Computed values

Formula & Space group & System & Functional & Remark & Result \\
\hline
ordered In0.25Al0.75P & P-43m, No. 215 & In-site Ta, atomically ordered alloy & r2SCAN & the spin is unsure & no. of unpaired electrons for defect charge +2 0.0; no. of unpaired electrons for defect charge +1 1; no. of unpaired electrons for defect charge 0 2; m_loc(Ta), q = +1, PAW-sphere projection 0.63 μ_B; m_loc(Ta), q = 0, PAW-sphere projection 1.17 μ_B \\
Al7BN8 & Cm, No. 8 & Al-site Ba, alloy with ordered site occupancy, 4b crystallographic site with 4 adjacent nitrogen atoms, 1.90 Å away on average & r2SCAN & a lower state may be missing; the spin is unsure & no. of unpaired electrons for defect charge +3 2; no. of unpaired electrons for defect charge 0 1; no. of unpaired electrons for defect charge -1 0.0; m_loc(Ba), q = +3, PAW-sphere projection 0.01 μ_B \\
ordered In0.25Al0.75As & P-43m, No. 215 & N interstitial, atomically ordered alloy & r2SCAN & the spin is unsure; a lower state may be missing & no. of unpaired electrons for defect charge 0 1; no. of unpaired electrons for defect charge -1 0.0; no. of unpaired electrons for defect charge -3 0.0; m_loc(N), q = 0, PAW-sphere projection 0.07 μ_B \\
ordered Ga0.125Al0.875N & Cm, No. 8 & Al-site Nb, alloy with ordered site occupancy, 4b crystallographic site with 4 adjacent nitrogen atoms, 1.89 Å away on average & r2SCAN & the spin is unsure & no. of unpaired electrons for defect charge +2 0.0; no. of unpaired electrons for defect charge +1 1; no. of unpaired electrons for defect charge 0 2; no. of unpaired electrons for defect charge -1 3; m_loc(Nb), q = +1, PAW-sphere projection 0.71 μ_B; m_loc(Nb), q = 0, PAW-sphere projection 1.35 μ_B \\